DFT results

LiAcPuO5 (C2/c); r2SCAN; nearest neighbours (Pu–O) 1.95 Å; nearest neighbours (Li–O) 2.01 Å; nearest neighbours (Ac–O) 2.45 Å